## GaAs(100) on a cubic C(100) substrate
r²SCAN+rVV10 with HSE06 band edges results
valence band discontinuity ΔEv (positive if higher in GaAs): 0.79 eV
conduction band discontinuity ΔEc (positive if higher in GaAs): -3.21 eV
experiment: C on GaAs: Schottky barrier for electrons 0.79 eV (transferred CVD graphene contact, zero bias, thermionic emission J-V-T)

## Ni2IrPdAl4 (R-3m)
r2SCAN meta-GGA results
iridium electric field gradient (Vzz): -1.69 ×10²¹ V/m²
EFG asymmetry parameter η at the Ir site: 0.00
magnitude of e²qQ/h at the Ir site: 33.4 MHz
highest Ir NQR frequency: 16.7 MHz